DFT results

We ran r²SCAN molecular dynamics on the recoil ejection of V from the surface of pristine VN(100) (kick along the outward normal to the V atom, which has 5 V-N bonds to the surface and lies 0.33 Å below the highest atom, 0.67 nm² cell at 0 K, one trajectory after a recoil of 8.125 eV) and found that its force pulling the V back (at 9.58 fs) is 1.56 eV/Å, its force pulling the V back (at 20.09 fs) is 1.98 eV/Å, its force pulling the V back (at 29.65 fs) is 3.73 eV/Å, its force pulling the V back (at 43.39 fs) is 3.32 eV/Å, its force pulling the V back (at 60.09 fs) is 1.79 eV/Å and its force pulling the V back (at 82.55 fs) is 0.84 eV/Å.